First-principles data

Formula; Case; Method; Remark; Log10 of the reaction probability per collision from the gas (300 °C, if the layer doesn't block it)
surface reaction CH3CH2I(ad) → CH2CH2I(ad) + H(ad) on ethylbenzene-modified Ru(0001) (1.3 molecules nm⁻²); 1.59 nm² cell, PhEt: ethylbenzene; harmonic transition-state theory on optB88-vdW//rev-vdW-DF2; "the same calculation in rev-vdW-DF2 missed its lab check on clean surfaces' barriers; any barrier to entering the layer is left out; may be too fast, as any rise to the separated fragments isn't counted; a reactant or product has no intact minimum; further bonds break past the saddle"; 0.0
*HCOOH → *COOH + *H on (CH3)3CN*-precovered Mo(110), 2.9 (CH3)3CN* nm⁻²; cell cross-section 1.75 nm^2; harmonic transition-state theory on optB88-vdW//rev-vdW-DF2; "the same calculation in rev-vdW-DF2 missed its lab check on clean surfaces' barriers; any barrier to entering the layer is left out"; 0.0